Calculated properties

DFT-PBEsol gives In2Se (space group P6_3/mmc, no. 194) (remark: doubtful) a density of electronic states g(E) within roughly 0.4 eV on either side of the Fermi level of 0.307 states/eV per atom.